We ran MACE-MPA-0 (machine-learned potential) on BeHgSn<sub>2</sub>As<sub>4</sub> [#121] and found that its minimum optical phonon frequency ω<sub>min</sub> at the Γ point (imaginary modes negative) is 33.42 cm^-1.

When hexagonal TiB<sub>2</sub> ((10-10) in-plane biaxial strain of +2.4%, no out-of-plane cell relaxation) is calculated with PBEsol, the minimum optical phonon frequency ω<sub>min</sub> at the Γ point (imaginary modes negative) is 477.5 cm^-1.